When CdZrSeO$_6$ [P312] (in the CdTiSeO$_6$ lattice) is calculated with evGW0@r2SCAN, the computed E$_g$ (direct) is 4.357 eV.
We ran PBEsol on NaLi$_2$YP$_2$ [P$\bar{3}$m1] (in the NaLi$_2$YAs$_2$ lattice) and found that its computed E$_g$ (direct) is 1.325 eV.
We ran HSE06 on SrLu$_2$S$_2$H$_4$ [I4/mmm] (uniaxial strain ε = +0.5% along [100]) and found that its computed E$_g$ (direct) is 2.747 eV, its ΔE vs. the undeformed cell is 0.164 meV per atom and its axial stress under uniaxial loading (tensile positive) is 0.716 GPa.
We ran r²SCAN on BeInAlTeSe$_3$ [P1] (P = 1.5 GPa) and found that its computed E$_g$ (direct) is 1.796 eV.
We ran GW (G0W0 from PBEsol) on ordered SrZn$_{1.5}$Cd$_{0.5}$O$_3$ [C2] (in the Ba$_2$Zn$_3$CdO$_6$ lattice) and found that its computed E$_g$ (direct) is 1.854 eV.
We ran vdW-DF on ordered Hf$_{0.75}$Ti$_{0.25}$O$_2$ [C2/m] (biaxial ε$_∥$ = -2.4%, (001) plane) and found that its computed E$_g$ (direct) is 2.515 eV.
When YIn2GaN4 [Pmm2] is calculated with optB88-vdW, the computed E$_g$ (direct) is 0.785 eV.
When sphalerite zinc selenide ([110], [001] shear strain component = +1.8%) is calculated with HSE06, the computed E$_g$ (direct) is 2.378 eV. In the lab, unstrained ZnSe (zincblende, F-43m) shows a band gap of 2.71 eV (300 K).